First-principles data

Calculations on ordered CsRbTe0.5Se0.5 in Imma with r2SCAN yield an energy of formation of -1.24 eV/atom.
Calculations on NiRu3 in P-6m2 with HSE06 (remark: doubtful: it includes the strain energy of another functional's geometry) yield an energy of formation of 0.14 eV/atom.
Calculations on YLuTa2O8 in I-4 with PBEsol yield an energy of formation of -3.32 eV/atom.
With PBEsol, we obtain for Sc2CuNi5Ge in Cm an energy of formation of -0.44 eV/atom.
Calculations on Bi3AsSe3 in P21/m with optB86b-vdW (remark: doubtful: it includes the strain energy of another functional's geometry) yield an energy of formation of -0.22 eV/atom.
Calculations on a 2D sheet of Nb4GeSe8 in C2/m (number of layers: 1) with HSE06 (remark: doubtful: it includes the strain energy of another functional's geometry) yield an energy of formation of -0.89 eV/atom.
Calculations on InYSe3 in P3m1 with r2SCAN+D3(BJ) yield an energy of formation of -1.42 eV/atom.
With SevenNet-l3i5 (machine-learned potential), we obtain for RuMgO4 in P21/c an energy of formation of -1.38 eV/atom.
Calculations on Cu2LiSbS4 in Pc with r2SCAN (remark: doubtful: it includes the strain energy of another functional's geometry) yield an energy of formation of -0.54 eV/atom.
With HSE06, we obtain for Ni2NbTi in Imma an energy of formation of -0.25 eV/atom.
With LDA, we obtain for RbAgH2Br4 in I222 (remark: doubtful: it includes the strain energy of another functional's geometry) an energy of formation of -0.87 eV/atom.
Calculations on BaCaCdPBi in Cmc21 with r2SCAN yield an energy of formation of -1.00 eV/atom.
Calculations on LuBiO4 in P21/c with r2SCAN yield an energy of formation of -2.21 eV/atom.
With PET-OMat-S (machine-learned potential), we obtain for Zr4RhGa in I422 an energy of formation of -0.49 eV/atom.
With N12, we obtain for Ga8ZnNi6 in R-3 (remark: doubtful: it includes the strain energy of another functional's geometry) an energy of formation of -0.49 eV/atom.
Calculations on Ta3W2Mo in Cmmm with r2SCAN yield an energy of formation of -0.13 eV/atom.